ordered Sr0.5Ca0.5Os2As2 (Cmmm) by DFT (r2SCAN) -> shear modulus 35 GPa, Young's modulus 90 GPa